Calculated properties

| Formula | Space group | System | Functional | Remark | Result |
|---|---|---|---|---|---|
| corundum (Al2O3) | - | Os(Al) defect, charge +3, spin 1, about C1 symmetry, nucleus: Al with 6 O at 1.78 to 2.17 Å, 2.92 Å from the atom with the most spin | DD-PBE0 on HSE06 geometries | the isotropic part lacks core polarization | isotropic ²⁷Al hyperfine coupling a 5.79 MHz; axial ²⁷Al hyperfine coupling b (A∥ = a + 2b) 1.11 MHz |
| elementary step SiH4* → SiH3* + H* on NiSi2(111) (Si termination) with CH2CHCH2 pre-adsorbed at 5.2 per nm² | - | supercell area of 1.15 nm² | rev-vdW-DF2 | not checked against measurements; the surface itself rearranges; the layer has a lower arrangement that the search missed; the search may have missed a lower arrangement of the layer | reaction energy (each species adsorbed separately) -0.52 eV |
| aminated monoclinic HfO2(001) (bridging NH2: 3.8 nm⁻², bridging OH: 3.8 nm⁻²) | - | C atom (in C4F5; bonded to 2 F and C; C-F 1.32 Å, C-C 1.33 Å) of reacted hexafluorobutadiene (split into C4F5 (on O) and F (on Hf)), adsorbate coverage of 0.95 per nm² | r2SCAN on r2SCAN+rVV10 geometries | the surface is metastable, as it has a lower form; other products may be lower | Bader charge of C (ground state) 1.00 e |
| bimolecular gas-phase insertion step SiF2 + Ti(CH3)Cl3 → Ti(SiF2CH3)Cl3 | - | - | transition-state theory with Eckart tunneling on ωB97M-V//ωB97X-D3(BJ) | this method missed its lab check on rates; may be far slower at low pressure | log10 of the reaction probability per collision (100 °C, high-pressure limit) -6.4; log10 of the reaction probability per collision (200 °C, high-pressure limit) -6.1; log10 of the reaction probability per collision (300 °C, high-pressure limit) -5.9; log10 of the reaction probability per collision (400 °C, high-pressure limit) -5.8 |
| polar orthorhombic (Pca21) Hf0.75Zr0.25O2 with La on 12.5% of the cation sites and compensating vacancies on 3.12% of the O sites | - | stress-free, one quasi-random Hf21Zr7La4O62 cell, uniform polarization reversal with oxygen crossing the cation planes, through Pbcm | r2SCAN+rVV10 | includes an atom's hop to another site | mean travel of the anions relative to the cations 0.756 Å; effective charge of an anion over its travel -2.02 e |
| Hf1 O4 Zr1 | Pc, #7 | (Ti(Hf) + Al(Hf)) complex, polar orthorhombic phase, Hf and Zr in alternate (001) planes, charge 0, spin 1/2, about C1 symmetry, nucleus: Zr with 7 O at 2.01 to 2.28 Å, 2.25 Å from the atom with the most spin | HSE06 hybrid DFT | a lower, rearranged state exists | quadrupole coupling eQVzz/h of ⁹¹Zr -36.5 MHz; field-gradient asymmetry η 0.83; net spin on the atom (in its Voronoi cell) -0.008 electrons; net s spin on the atom (in its PAW sphere) -0.001 electrons; net d spin on the atom (in its PAW sphere) -0.006 electrons |
| a single O adatom on Nb(100) | - | - | r2SCAN+rVV10 | - | distance to the nearest Nb atom (at its lowest site) 2.22 Å; height above the clean surface's outermost atom (at its lowest site) 0.65 Å; Bader charge (at its lowest site) -1.33 e; magnitude of its Hirshfeld spin moment (at its lowest site) 0.00 μB |
| α-cristobalite SiO2(101) with 4.9 single silanols per nm² | - | reaction O-AlMeCl* + NH2 → O-AlCl(CH2)* + NH3 (hydrogen abstraction by a radical; following O-H* + AlMe2Cl → O-AlMeCl* + CH4; the grafted Al is bonded to one O and one OH of the surface), 1.63 nm² cell | HSE06-D3(BJ)//r2SCAN+rVV10 | not checked against measurements; no other adsorption site was searched | adsorption energy before reaction (negative if bound) -0.12 eV |
| a single W adatom on Cu(111) with Bi in a quarter of its top layer | - | - | transition-state theory on PBEsol with r2SCAN+rVV10's prefactor | not checked against measurements; the adatom is metastable, as it's lower once it enters or rearranges the surface; functionals disagree on its spin; the added element's arrangement is assumed | rate per path of hopping in the easiest direction (25 °C) 0.89 s⁻¹; rate per path of hopping in the easiest direction (100 °C) 300 s⁻¹; rate per path of hopping in the easiest direction (250 °C) 220000 s⁻¹; rate per path of hopping in the easiest direction (400 °C) 8.8e+06 s⁻¹ |
| Mo(N(CH3)2)4* -> Mo(CH3NCH2)(N(CH3)2)3* + H* on Mo(321) with 6.6×10¹⁴ CO cm⁻² preadsorbed | - | supercell area of 1.67 nm² | rev-vdW-DF2 | this method missed its lab check on clean surfaces' barriers; the layer rearranges into a higher form than its reference, and a lower one may exist | activation barrier from the adsorbed reactant 0.50 eV |
| C | Fd-3m | Se on C's site, net spin 1 μB at charge +1 and 0 μB at charge 0 | HISS | this method missed its lab check | transition level above valence band (+1/0) 4.47 eV; transition level below conduction band (+1/0) 1.55 eV |
| dissociation of adsorbed CH3CH2I to adsorbed CH2CH2I and H on Ir(111) with 3.1 preadsorbed acetylacetonate ligands per nm² | - | 1.61 nm² cell, acac: acetylacetonate | harmonic transition-state theory on rev-vdW-DF2 | this method missed its lab check on clean surfaces' barriers; the layer has a lower arrangement that the search missed; the barrier may be too high, as the path starts above the reactants' lowest state; the layer rearranges into a higher form than its reference, and a lower one may exist; the search may have missed a lower arrangement of the layer | log10 of the forward rate constant in s⁻¹ (200 °C) -0.8; log10 of the forward rate constant in s⁻¹ (300 °C) 1.5; log10 of the forward rate constant in s⁻¹ (400 °C) 3.1; log10 of the reaction probability per collision from the gas (300 °C, if the layer doesn't block it) -11.9 |
| Al1 Lu1 Si1 | Cmcm, #63 | - | r2SCAN with spin–orbit coupling | not checked against measurements | ballistic conductance per area (across the (111) plane) 0.453 ×10¹⁵ S/m²; ballistic conductance per area (mean over all planes) 0.401 ×10¹⁵ S/m² |
| solid Al3Dy(Me)12 | - | molecular crystal, sp. gr. P21/c, Z(primitive) = 8 | rev-vdW-DF2 | - | shortest intermolecular Al-C contact 4.21 Å |
| S_O near the a-HfO2/monolayer MoS2 interface | - | at a depth of 1.4 Å in amorphous HfO2 from interface 2, 3-fold coordinated by Hf | HISS | one site in one model; one charge is only metastable; includes a wider rearrangement of the stack; not converged with the cell's size; an unsure charge correction; its depth differs with its charge; the same calculation in HSE06 missed its lab check | transition level above valence band of monolayer MoS2 (+5/+4) -0.04 eV |
| O3 on Ru(0001) with 1.3 cod nm⁻² preadsorbed | - | 1.59 nm² cell, cod: 1,5-cyclooctadiene | optB88-vdW//rev-vdW-DF2 | the same calculation in rev-vdW-DF2 missed its lab check on clean surfaces; includes a transfer of charge that depends on the cell, and is probably overstated; an adsorbed state may be short-lived; only a state on top of the layer, and a chemisorbed one may have been missed; it may split as it lands | adsorption energy (negative if bound) -1.07 eV |
| pristine bixbyite Y2O3(111) surface | - | ligand transfer O* + SO2Cl2 → O-SO2Cl* + Cl*, which hands Cl to a top Y atom (originally bonded to 5 O), 1.94 nm² supercell | ωB97M-V//r2SCAN+rVV10 | not checked against measurements; a barrierless path may exist; a higher saddle may lie on the way; the saddle covers only a later part of the step | activation barrier (from the adsorbed state) 0.37 eV; transition-state energy (relative to the separated reactants) -0.67 eV; overall barrier (largest rise from any state to a later one) 0.37 eV |
| M-phase (P21/c) ZrO2 (-111) film with 6 layers of metal ions and vacuum on both sides | - | clean surfaces, 2 Gd substituting for Zr and 1 O vacancy per 44 Å² cell, dopants in the subsurface (second) cation layer | one-shot HSE06 on r2SCAN+rVV10 orbitals and geometries | the same calculation in r2SCAN+rVV10 missed its lab check; includes a move of the O vacancy to the surface | segregation energy from the film's middle (negative if favorable) -0.512 eV per Gd |
| BF3 adsorbed on fluorinated bixbyite In2O3(111), with 3.4 bridging F per nm² | - | coverage 0.56 per nm², intact | rev-vdW-DF2//r2SCAN+rVV10 | not checked against measurements | adsorption energy (negative if bound) -1.39 eV |
| a Ge dangling bond (backed by three Ge) near the interface of SiO2 on Ge(001) | - | 0.7 Å into the Ge from interface 1, total charge 0, reaction: Ge• + HF → Ge-F + H | RPBE | one path at one site in one model; an end point may not be fully relaxed; not checked against measurements | reaction energy from separated reactants to separated products 1.68 eV |
| Mg1 Se2 Zn1 | P-4m2, #115 | Cl(i) defect, atomically ordered alloy | r2SCAN+rVV10 | the guest may have taken a host atom's site | Bader charge of the Cl atom (defect charge +1) -0.83 e |
| bare AlN(10-10) surface | - | ordered monolayer of the amine C18H39N (R-NH2 → RNH2*, R = octadecyl) | optB88-vdW on rev-vdW-DF2 geometries | this kind of calculation missed its lab check; at one density or more, protons moved, so the layer isn't quite the equation's product | packing density with the lowest energy per molecule (out of 2.59, 3.24 and 4.32) 2.59 molecules/nm² |
| amorphous InGaZnO4 surface model (OH coverage = 6.9 nm⁻²) | - | band of the Si-O stretch of O bonded to Ga and Si (one mode per cell) at the reacting site before the step O-Si(SiCl3)Cl2* + H2O → O-Si(SiCl3)Cl(OH)* + HCl (earlier: Si2Cl6 binds at O-H and loses Cl as HCl; SiCl3 = trichlorosilyl), 1.2 nm² surface cell | r2SCAN+rVV10 | not checked against measurements; one small patch, and a learned potential made the glass | infrared intensity (per cell, field normal to the surface) 36 km/mol |
| hexagonal GaN | - | (Be(Ga) + Al(Ga)) complex, net magnetization 1 μB (q = 0), 0 μB (q = -1) | HISS | such values missed their lab check | vertical emission energy if radiative (electron capture at charge 0) 1.88 eV; vertical photoionization energy (hole release from charge 0) 2.18 eV |
| an N vacancy near the interface of SiO2 on the polar faces of Al0.25Ga0.75N | - | 0.7 Å into the Al0.25Ga0.75N from interface 2, the N face, (000-1), of Al0.25Ga0.75N against SiO2, total charge +1, reaction: among the atoms of the N vacancy + H2, a step that breaks Al-H, Ga-H, Ga-H and Si-H and forms Al-H, Ga-H, Ga-H and Si-H | r2SCAN meta-GGA | one path at one site in one model; not checked against measurements | reaction energy (final less initial state) 0.00 eV |
| SiF2I2 on (010)-oriented NiSi with a mixed Ni/Si terminating layer (crystal axes chosen so that b < a < c) | - | - | optB88-vdW//rev-vdW-DF2 | the same calculation in rev-vdW-DF2 missed its lab check | adsorption energy (negative if bound) -0.67 eV; formation energy (against HF(g), SiH4(g), HI(g) and H2(g)) -4.56 eV |
| an O vacancy with added 2 H near the interface of amorphous La2O3 on amorphous SiO2 | - | 0.5 Å into the amorphous La2O3 from interface 1 | HISS | one site in one model; a nearby site is lower; a lower state of another sort isn't counted; includes a wider rearrangement of the stack; a lower structure may be missing; not checked against measurements | binding energy (positive if bound) relative to 2 free H atoms (charge +2 before and after) 6.18 eV |
| clean C54 TiSi2(001) surface | - | N atom (bonded to 2 C and W) of intact adsorbed W(NtBu)2(NMe2)2, adsorbate coverage of 0.64 per nm² | r2SCAN ΔSCF on r2SCAN+rVV10 geometries | not checked against measurements; the thin slab distorts; the surface is metastable, as it has a lower form; partly dissociated, with a bond stretched by over 18%; a bond of the surface opens | core-level N 1s binding-energy shift (relative to N bonded to 2 C and W in gaseous W(NtBu)2(NMe2)2, after adding the adsorbate-free surface's work function) -1.92 eV; initial-state part of the N 1s shift (relative to N bonded to 2 C and W in gaseous W(NtBu)2(NMe2)2, after adding the adsorbate-free surface's work function) 0.03 eV; final-state (screening) part of the N 1s shift (relative to N bonded to 2 C and W in gaseous W(NtBu)2(NMe2)2, after adding the adsorbate-free surface's work function) -1.95 eV |
| amorphous indium gallium zinc oxide with an atomic ratio of In:Ga:Zn = 4:1:1 | - | O atom (bonded to 4 In at 2.11 to 2.54 Å), undefected host, quenched structure no. 5 | LAK on r2SCAN geometries | such values missed their lab check; a learned potential made the glass | quadrupole coupling C_Q of ¹⁷O 3.09 MHz |
| Sn_Ru in a-Ru72B28 | - | site-averaged | PBEsol on r2SCAN geometries | not checked against measurements; a learned potential made the glass | substitution energy (against bulk Sn and bulk Ru) 0.49 eV |
| Ti | P63/mmc | Ni on Ti's site at the top of the slip by 1/3[-12-10] on (10-10) | r2SCAN meta-GGA | this method probably overstates the magnetism | magnetic moment of Ni (on the site nearest the fault plane) 0.23 μB; magnetic moment of Ni (far from the fault) 0.02 μB |
| reaction Ni(CH2CHCH2)(Cp)* → Ni(CH2CHCH)(Cp)* + H* on Ni-terminated δ-Ni2Si(100) (axes b < a < c) precovered with 3.8 Cl per nm² | - | supercell area of 1.05 nm² | harmonic transition-state theory on r2SCAN+rVV10//rev-vdW-DF2 | the same calculation in rev-vdW-DF2 missed its lab check on clean surfaces' barriers; the barrier may be too high, as the path starts above the reactants' lowest state; the layer rearranges into a higher form than its reference, and a lower one may exist; may be too fast, as any rise to the separated fragments isn't counted | log10 of the reaction probability per collision from the gas (300 °C, if the layer doesn't block it) 0.0 |